DFT results

HISS gives N on O's site in amorphous Ga-Zn oxide (Ga:Zn = 5:1) (at an O site originally bonded to Ga at 1.81 Å, Ga at 1.87 Å, Ga at 1.96 Å) (remark: a learned potential made the glass; not checked against measurements, and a related check on crystals missed; a single hole may be bound too weakly; one site in one model) an effective correlation energy U of 0.40 eV.